{"compound": "FeSi-type GaPd", "method": "r2SCAN + Boltzmann transport with electron-phonon scattering", "remark": "this method missed its lab check", "ρph(295 K) [micro-ohm cm]": 14.4, "EMFP at 295 K (ρλ product / phonon-limited resistivity) [nm]": 11.2}
{"compound": "Cu₂Sc", "space_group": "I4/mmm", "method": "r2SCAN + Boltzmann transport", "remark": "this method missed its lab check", "electrical resistivity due to phonon scattering at 295 K, current along a [micro-ohm cm]": 11.9, "electron-phonon resistivity at 295 K along [001] [micro-ohm cm]": 14.4, "directionally averaged electron-phonon resistivity at 295 K [micro-ohm cm]": 12.6}
{"compound": "cuprostibite (Cu₂Sb)", "method": "r2SCAN+SOC + Boltzmann transport", "remark": "the same calculation in r2SCAN missed its lab check", "electrical resistivity due to phonon scattering at 295 K, current along a [micro-ohm cm]": 9.05, "electron-phonon resistivity at 295 K along [001] [micro-ohm cm]": 11.9, "directionally averaged electron-phonon resistivity at 295 K [micro-ohm cm]": 9.84}
{"compound": "NbO", "space_group": "Pm3̄m", "method": "r2SCAN + Boltzmann transport with electron-phonon scattering", "remark": "this method missed its lab check", "ρph(295 K) [micro-ohm cm]": 18.1, "EMFP at 295 K (ρλ product / phonon-limited resistivity) [nm]": 6.17}
{"compound": "AlB₂", "space_group": "P6/mmm", "method": "RPBE + Boltzmann transport", "remark": "the same calculation in r2SCAN missed its lab check", "electrical resistivity due to phonon scattering at 295 K, current along a [micro-ohm cm]": 4.03, "electron-phonon resistivity at 295 K along [001] [micro-ohm cm]": 3.56, "directionally averaged electron-phonon resistivity at 295 K [micro-ohm cm]": 3.86}
{"compound": "CaZn2Al2", "space_group": "I4/mmm", "method": "r2SCAN + Boltzmann transport", "remark": "this method missed its lab check", "electrical resistivity due to phonon scattering at 295 K, current along a [micro-ohm cm]": 7.75, "electron-phonon resistivity at 295 K along [001] [micro-ohm cm]": 10.6, "directionally averaged electron-phonon resistivity at 295 K [micro-ohm cm]": 8.50}
{"compound": "CdPt₂Zn", "space_group": "P4/mmm", "method": "r2SCAN+SOC + Boltzmann transport", "remark": "the same calculation in r2SCAN missed its lab check", "electrical resistivity due to phonon scattering at 295 K, current along a [micro-ohm cm]": 4.36, "electron-phonon resistivity at 295 K along [001] [micro-ohm cm]": 3.16, "directionally averaged electron-phonon resistivity at 295 K [micro-ohm cm]": 3.87}
{"compound": "RhTe", "space_group": "P63/mmc", "method": "PBEsol + Boltzmann transport with electron-phonon scattering", "remark": "the same calculation in r2SCAN missed its lab check", "electrical resistivity due to phonon scattering at 295 K, current along a [micro-ohm cm]": 21.9, "electron-phonon resistivity at 295 K along [001] [micro-ohm cm]": 19.5, "phonon-limited electrical resistivity at 295 K from the direction-averaged conductivity [micro-ohm cm]": 21.0, "EMFP at 295 K (ρλ product / phonon-limited resistivity) [nm]": 4.74}
{"compound": "ThCr2Si2-type Ir₂Si₂Y", "method": "PBEsol + Boltzmann transport", "remark": "the same calculation in r2SCAN missed its lab check", "electrical resistivity due to phonon scattering at 295 K, current along a [micro-ohm cm]": 24.6, "electron-phonon resistivity at 295 K along [001] [micro-ohm cm]": 10.8, "directionally averaged electron-phonon resistivity at 295 K [micro-ohm cm]": 17.3}
{"compound": "Au₃Cu", "space_group": "Pm3̄m", "method": "RPBE + Boltzmann transport with electron-phonon scattering", "remark": "the same calculation in r2SCAN missed its lab check", "ρph(295 K) [micro-ohm cm]": 5.21, "EMFP at 295 K (ρλ product / phonon-limited resistivity) [nm]": 19.8}
{"compound": "γ-CMo", "method": "r2SCAN + Boltzmann transport with electron-phonon scattering", "remark": "this method missed its lab check", "electrical resistivity due to phonon scattering at 295 K, current along a [micro-ohm cm]": 7.60, "electron-phonon resistivity at 295 K along [001] [micro-ohm cm]": 9.85, "phonon-limited electrical resistivity at 295 K from the direction-averaged conductivity [micro-ohm cm]": 8.23, "EMFP at 295 K (ρλ product / phonon-limited resistivity) [nm]": 21.0}
{"compound": "half-Heusler BiMgNi", "space_group": "F4̄3m", "method": "PBEsol + Boltzmann transport", "remark": "the same calculation in r2SCAN missed its lab check", "ρph(295 K) [micro-ohm cm]": 9.68, "ρph(373 K) [micro-ohm cm]": 12.4, "ρph(673 K) [micro-ohm cm]": 22.7}
{"compound": "Li2AuSn", "space_group": "F-43m", "method": "r2SCAN + Boltzmann transport with electron-phonon scattering", "remark": "this method missed its lab check", "ρph(295 K) [micro-ohm cm]": 10.1, "EMFP at 295 K (ρλ product / phonon-limited resistivity) [nm]": 11.8}
{"compound": "L12 NbRh₃", "method": "r2SCAN + Boltzmann transport", "remark": "this method missed its lab check", "ρph(295 K) [micro-ohm cm]": 8.46, "ρph(373 K) [micro-ohm cm]": 11.0, "ρph(673 K) [micro-ohm cm]": 20.4}
{"compound": "Au₂Nb", "space_group": "P6/mmm", "method": "RPBE + Boltzmann transport with electron-phonon scattering", "remark": "the same calculation in r2SCAN missed its lab check; the lattice has imaginary phonons at 295 K in one or more functionals", "electrical resistivity due to phonon scattering at 295 K, current along a [micro-ohm cm]": 31.9, "electron-phonon resistivity at 295 K along [001] [micro-ohm cm]": 16.0, "phonon-limited electrical resistivity at 295 K from the direction-averaged conductivity [micro-ohm cm]": 23.9, "EMFP at 295 K (ρλ product / phonon-limited resistivity) [nm]": 8.52}
{"compound": "BHfRh₃", "space_group": "Pm3̄m", "method": "r2SCAN + Boltzmann transport with electron-phonon scattering", "remark": "this method missed its lab check; its Fermi surface is small, so slight doping could change this greatly; it has a gap, or nearly one, in some functional, so may be no metal", "ρph(295 K) [micro-ohm cm]": 75.5, "EMFP at 295 K (ρλ product / phonon-limited resistivity) [nm]": 85.4}
{"compound": "NiAs-type CuSn", "space_group": "P63/mmc", "method": "RPBE + Boltzmann transport", "remark": "the same calculation in r2SCAN missed its lab check", "electrical resistivity due to phonon scattering at 295 K, current along a [micro-ohm cm]": 6.40, "electron-phonon resistivity at 295 K along [001] [micro-ohm cm]": 8.70, "directionally averaged electron-phonon resistivity at 295 K [micro-ohm cm]": 7.02}
{"compound": "AgPt₅Si", "space_group": "P4/mmm", "method": "r2SCAN+SOC + Boltzmann transport", "remark": "the same calculation in r2SCAN missed its lab check", "electrical resistivity due to phonon scattering at 295 K, current along a [micro-ohm cm]": 14.9, "electron-phonon resistivity at 295 K along [001] [micro-ohm cm]": 25.2, "directionally averaged electron-phonon resistivity at 295 K [micro-ohm cm]": 17.2}
{"compound": "antiperovskite InNSc₃", "space_group": "Pm3̄m", "method": "r2SCAN + Boltzmann transport with electron-phonon scattering", "remark": "this method missed its lab check", "ρph(295 K) [micro-ohm cm]": 21.0, "EMFP at 295 K (ρλ product / phonon-limited resistivity) [nm]": 9.48}
{"compound": "C₆Li", "space_group": "P6/mmm", "method": "r2SCAN + Boltzmann transport", "remark": "this method missed its lab check", "electrical resistivity due to phonon scattering at 295 K, current along a [micro-ohm cm]": 2.25, "electron-phonon resistivity at 295 K along [001] [micro-ohm cm]": 17.6, "directionally averaged electron-phonon resistivity at 295 K [micro-ohm cm]": 3.17}
{"compound": "half-Heusler AuMgSn", "method": "r2SCAN + Boltzmann transport", "remark": "this method missed its lab check", "ρph(295 K) [micro-ohm cm]": 7.35, "ρph(373 K) [micro-ohm cm]": 9.41, "ρph(673 K) [micro-ohm cm]": 17.2}
{"compound": "A15 AlMo₃", "space_group": "Pm3̄n", "method": "r2SCAN + Boltzmann transport", "remark": "this method missed its lab check", "ρph(295 K) [micro-ohm cm]": 21.2, "ρph(373 K) [micro-ohm cm]": 28.0, "ρph(673 K) [micro-ohm cm]": 53.4}
{"compound": "ScAu2In", "space_group": "Fm-3m", "method": "RPBE + Boltzmann transport with electron-phonon scattering", "remark": "the same calculation in r2SCAN missed its lab check; the phonons aren't converged", "ρph(295 K) [micro-ohm cm]": 21.1, "EMFP at 295 K (ρλ product / phonon-limited resistivity) [nm]": 5.39}
{"compound": "C15 Al₂Y", "method": "PBEsol + Boltzmann transport", "remark": "the same calculation in r2SCAN missed its lab check", "ρph(295 K) [micro-ohm cm]": 34.2, "ρph(373 K) [micro-ohm cm]": 43.2, "ρph(673 K) [micro-ohm cm]": 69.7}
{"compound": "B2 RuSc", "space_group": "Pm3̄m", "method": "PBEsol + Boltzmann transport", "remark": "the same calculation in r2SCAN missed its lab check", "ρph(295 K) [micro-ohm cm]": 8.11, "ρph(373 K) [micro-ohm cm]": 10.4, "ρph(673 K) [micro-ohm cm]": 18.1}
{"compound": "CsCl-type LuRh", "method": "r2SCAN + Boltzmann transport with electron-phonon scattering", "remark": "this method missed its lab check; may not be converged", "ρph(295 K) [micro-ohm cm]": 3.38, "EMFP at 295 K (ρλ product / phonon-limited resistivity) [nm]": 44.2}
{"compound": "B27 SiTi", "method": "PBEsol + Boltzmann transport", "remark": "the same calculation in r2SCAN missed its lab check", "electrical resistivity due to phonon scattering at 295 K, current along a [micro-ohm cm]": 19.4, "ρph along the b axis at 295 K [micro-ohm cm]": 19.6, "electron-phonon resistivity at 295 K along [001] [micro-ohm cm]": 18.7, "directionally averaged electron-phonon resistivity at 295 K [micro-ohm cm]": 19.2}
{"compound": "A15 Mo₃Sn", "method": "RPBE + Boltzmann transport", "remark": "the same calculation in r2SCAN missed its lab check", "ρph(295 K) [micro-ohm cm]": 19.8, "ρph(373 K) [micro-ohm cm]": 25.6, "ρph(673 K) [micro-ohm cm]": 47.1}
{"compound": "CdLi₂Sn", "space_group": "Fm3̄m", "method": "RPBE + Boltzmann transport with electron-phonon scattering", "remark": "the same calculation in r2SCAN missed its lab check; the lattice has imaginary phonons at 295 K in one or more functionals", "ρph(295 K) [micro-ohm cm]": 22.7, "EMFP at 295 K (ρλ product / phonon-limited resistivity) [nm]": 5.30}
{"compound": "Co₂ScSi₂", "space_group": "I4/mmm", "method": "PBEsol + Boltzmann transport", "remark": "the same calculation in r2SCAN missed its lab check", "electrical resistivity due to phonon scattering at 295 K, current along a [micro-ohm cm]": 22.6, "electron-phonon resistivity at 295 K along [001] [micro-ohm cm]": 10.5, "directionally averaged electron-phonon resistivity at 295 K [micro-ohm cm]": 16.3}
{"compound": "B₂CoMo₂", "space_group": "Immm", "method": "RPBE + Boltzmann transport", "remark": "the same calculation in r2SCAN missed its lab check", "electrical resistivity due to phonon scattering at 295 K, current along a [micro-ohm cm]": 21.5, "ρph along the b axis at 295 K [micro-ohm cm]": 16.9, "electron-phonon resistivity at 295 K along [001] [micro-ohm cm]": 28.1, "directionally averaged electron-phonon resistivity at 295 K [micro-ohm cm]": 21.2}
{"compound": "ZrSi2", "space_group": "Cmcm", "method": "r2SCAN + Boltzmann transport", "remark": "this method missed its lab check", "electrical resistivity due to phonon scattering at 295 K, current along a [micro-ohm cm]": 14.4, "ρph along the b axis at 295 K [micro-ohm cm]": 33.5, "electron-phonon resistivity at 295 K along [001] [micro-ohm cm]": 12.0, "directionally averaged electron-phonon resistivity at 295 K [micro-ohm cm]": 16.4}